First-principles data

Formula, Case, Functional, Remark, Formation energy (charge 0) [eV], Formation energy (charge -2) [eV]
interstitial O in a-InGaZnO4 at a reduced density of 5.53 g/cm³, "average over sites, Fermi energy at the conduction band bottom, with respect to ½O2", r²SCAN, "a learned potential made the glass; not checked against measurements, and a related check on crystals missed", 0.79, -1.01